{"compound": "C8 Cl4 Mo2 N1 O2", "space_group": "Amm2", "method": "r2SCAN+rVV10", "remark": "the magnetic order is undecided", "magnetization M [Bohr magnetons per atom]": 0.02}
{"compound": "Al2 Se3", "space_group": "R-3c", "method": "r²SCAN", "magnetization M [Bohr magnetons per atom]": 0.00}
{"compound": "K1 Mo3 Se3", "space_group": "P6_3/m", "method": "r²SCAN", "magnetization M [Bohr magnetons per atom]": 0.00}
{"compound": "Nb1 O4 Sr1 Ta1", "space_group": "Pmc2_1", "method": "HSE06", "magnetization M [Bohr magnetons per atom]": 0.00}